DFT results

1. MoC in P-6m2, No. 187, Mo-site Ni (NiMo), chemical potentials bounded by the elemental phases or spontaneous vacancy formation, competing compounds not considered: PBEsol on r2SCAN geometries (remark: not checked against measurements) solution energy of Ni under Mo-rich conditions, relative to bulk Ni 3.05 eV, solution energy of Ni under C-rich conditions, relative to bulk Ni 2.60 eV
2. Ni2Si in Pnma, Co on Si's site: r2SCAN (remark: not checked against measurements) Co impurity formation energy, referenced to bulk Co and bulk Si 1.70 eV
3. TiN in Fm-3m, K on Ti's site: RPBE on r2SCAN geometries (remark: not checked against measurements) K impurity formation energy, referenced to bulk K and bulk Ti 6.85 eV
4. WN in Pm-3m, No. 221, W-site Sc (ScW): optB86b-vdW on r2SCAN geometries (remark: not checked against measurements) Sc impurity formation energy, referenced to bulk Sc and bulk W -0.74 eV
5. TaN in P-6m2, No. 187, Ta-site Ge (GeTa): r2SCAN (remark: not checked against measurements) Ge impurity formation energy, referenced to bulk Ge and bulk Ta 4.92 eV
6. Ta5N6 in P63/mcm, interstitial Au: RPBE on r2SCAN geometries (remark: not checked against measurements) heat of solution of Au from bulk gold 5.97 eV
7. TiSi in Pnma, No. 62, Si-site Y (YSi), chemical potentials bounded by the elemental phases or spontaneous vacancy formation, competing compounds not considered: RPBE on r2SCAN geometries (remark: not checked against measurements) solution energy of Y under Ti-rich conditions, relative to bulk Y 3.02 eV, solution energy of Y under Si-rich conditions, relative to bulk Y 4.50 eV
8. ZrB2 in P6/mmm, No. 191, Zr-site Mg (MgZr): r2SCAN (remark: not checked against measurements; may not be converged with the cell's size) Mg impurity formation energy, referenced to bulk Mg and bulk Zr 2.71 eV
9. Ti3SiC2 in P6_3/mmc, No. 194, Ti-site Ir (IrTi), lowest-energy inequivalent site: optB86b-vdW on r2SCAN geometries (remark: not checked against measurements) Ir impurity formation energy, referenced to bulk Ir and bulk Ti 2.22 eV
10. an extra Co atom in amorphous Ge2As3Se5, charge 0, mean over cells' lowest sites: r2SCAN+rVV10 on r2SCAN geometries (remark: not checked against measurements; a learned potential made the glass; the guest binds to a flaw of the glass in some cells; the glass settled further in some cells) heat of solution relative to bulk Co 0.17 eV, incorporation energy relative to an isolated Co atom -4.72 eV
11. Zr in P6_3/mmc, No. 194, substitutional Ca (CaZr): RPBE on r2SCAN geometries (remark: not checked against measurements) heat of solution of Ca from bulk calcium 1.06 eV
12. one additional Ni atom in normal-density a-SiO2 (bond-switching model), q = 0, average of the lowest-energy sites of the cells: DD-PBE0 on r2SCAN geometries (remark: not checked against measurements; the glass is a bond-switching model) incorporation energy relative to an isolated Ni atom 0.07 eV
13. IrO2 in P4_2/mnm, No. 136, Ir-site Au (AuIr): RPBE on r2SCAN geometries (remark: not checked against measurements) Au impurity formation energy, referenced to bulk Au and bulk Ir 3.21 eV
14. Ni3Si in Pm-3m, interstitial S, most stable site, S next to 6 Ni and 2 Si, S taken from H2S with release of H2: r2SCAN+rVV10 on rescaled r2SCAN geometries (remark: not checked against measurements; the small cell strains the interstitial, raising its energy) dissolution energy neglecting zero-point vibrations 4.35 eV, energy of solution corrected for zero-point vibrations using r2SCAN frequencies 4.28 eV
15. TiAl3 in I4/mmm, No. 139, S at a vacancy trap on the Ti sublattice, 3 Ti and 9 Al around S, one Al hop giving V_Al + Al_Ti, vacancy E_f included, relative to S in S2(g) and removed Ti in its elemental phase: RPBE on rescaled r2SCAN geometries (remark: not checked against measurements) dissolution energy neglecting zero-point vibrations 1.56 eV, energy of solution corrected for zero-point vibrations using r2SCAN frequencies 1.58 eV
16. RhSi in Pnma, V on Rh's site, rich limits set by the pure elements or spontaneous vacancies, ignoring other compounds: RPBE on r2SCAN geometries (remark: not checked against measurements) solution energy of V under Rh-rich conditions, relative to bulk V 1.42 eV, solution energy of V under Si-rich conditions, relative to bulk V -0.16 eV
17. NbAl3 in I4/mmm, No. 139, Nb-site Mn (MnNb): PBEsol on r2SCAN geometries (remark: not checked against measurements) Mn impurity formation energy, referenced to bulk Mn and bulk Nb 1.30 eV
18. Mo3Si in Pm-3n, No. 223, Si-site Sb (SbSi), chemical potentials bounded by the elemental phases or spontaneous vacancy formation, competing compounds not considered: r2SCAN (remark: not checked against measurements) solution energy of Sb under Mo-rich conditions, relative to bulk Sb 0.64 eV, solution energy of Sb under Si-rich conditions, relative to bulk Sb 1.96 eV
19. CoSi in P213, interstitial P, most stable site, P takes a site of Si and pushes that atom out, P next to 6 Co and 2 Si, one Si atom moved from its own site to a site of Co, host Co displaced off the lattice sites, P taken from P2 gas: PBEsol on rescaled r2SCAN geometries (remark: not checked against measurements) dissolution energy neglecting zero-point vibrations 4.36 eV, energy of solution corrected for zero-point vibrations using r2SCAN frequencies 4.41 eV
20. IrSi in Pnma, No. 62, Si-site Sn (SnSi): PBEsol on r2SCAN geometries (remark: not checked against measurements) Sn impurity formation energy, referenced to bulk Sn and bulk Si 1.51 eV
21. VN in P-6m2, No. 187, vanadium-site Zr (Zr_V): optB86b-vdW on r2SCAN geometries (remark: not checked against measurements) Zr impurity formation energy, referenced to bulk Zr and bulk V 1.21 eV
22. TiSi2 in Cmcm, No. 63, Si-site Sb (SbSi), lowest-energy inequivalent site: optB86b-vdW on r2SCAN geometries (remark: not checked against measurements) Sb impurity formation energy, referenced to bulk Sb and bulk Si 1.61 eV
23. WC in P-6m2, No. 187, B at a vacancy trap on the W sublattice, B–C coordination number 2, E_f(V_W) included, reference states: rhombohedral α-B and elemental W: RPBE on rescaled r2SCAN geometries (remark: not checked against measurements) dissolution energy neglecting zero-point vibrations 5.14 eV
24. Ge interstitial in a-Si2N2O, +1 charge state, Fermi level at the middle of the gap, averaged over supercells using the most stable site in each: PBEsol on r2SCAN geometries (remark: not checked against measurements; a learned potential made the glass; the guest binds to a flaw of the glass in some cells) heat of solution relative to bulk Ge 2.42 eV, incorporation energy relative to an isolated Ge atom -1.73 eV
25. ZrSi2 in Cmcm, No. 63, C at a vacancy trap on the Zr sublattice, C coordinated by 3 Si and 1 Zr, vacancy formation energy included, C from CH4 releasing H2, removed Zr referenced to elemental Zr: r2SCAN+rVV10 on rescaled r2SCAN geometries (remark: not checked against measurements) dissolution energy neglecting zero-point vibrations 6.43 eV, energy of solution corrected for zero-point vibrations using r2SCAN frequencies 5.88 eV
26. Ru2Al3 in I4/mmm, No. 139, Ru-site In (InRu): r2SCAN (remark: not checked against measurements) In impurity formation energy, referenced to bulk In and bulk Ru 2.49 eV
27. V2AlC in P6_3/mmc, No. 194, O at a vacancy trap on the Al sublattice, O with 2 Al and 2 V neighbors, incl. Al vacancy formation, μ_O from H2O with H2 as product, μ_Al from pure Al: r2SCAN+rVV10 on rescaled r2SCAN geometries (remark: not checked against measurements) dissolution energy neglecting zero-point vibrations 1.76 eV, energy of solution corrected for zero-point vibrations using r2SCAN frequencies 1.54 eV
28. Pd2Si in P-62m, No. 189, Pd-site Na (NaPd), lowest-energy inequivalent site: optB86b-vdW on r2SCAN geometries (remark: not checked against measurements) Na impurity formation energy, referenced to bulk Na and bulk Pd 0.94 eV
29. Ga interstitial in a-Ni50Ta50, relaxation started from the biggest holes in the network, averaged over sites: r2SCAN (remark: not checked against measurements; a learned potential made the glass) heat of solution relative to bulk Ga -0.01 eV
30. Al3Sc in Pm-3m, No. 221, Al-site K (KAl), chemical potentials bounded by the elemental phases or spontaneous vacancy formation, competing compounds not considered: optB86b-vdW on r2SCAN geometries (remark: not checked against measurements) solution energy of K under Al-rich conditions, relative to bulk K 3.93 eV, solution energy of K under Sc-rich conditions, relative to bulk K 3.29 eV
31. single La atom inserted into an amorphous SiCN:H network with 21 at.% H, +1 charge state, Fermi level at the middle of the gap, averaged over supercells using the most stable site in each: r2SCAN+rVV10 on r2SCAN geometries (remark: not checked against measurements; the glass is a bond-switching model; the guest binds to a flaw of the glass in some cells; the glass settled further in some cells) heat of solution relative to bulk La -4.22 eV, incorporation energy relative to an isolated La atom -8.44 eV
32. Ti2AlN in P6_3/mmc, No. 194, Al-site Ga (GaAl): optB86b-vdW on r2SCAN geometries (remark: not checked against measurements) Ga impurity formation energy, referenced to bulk Ga and bulk Al -0.13 eV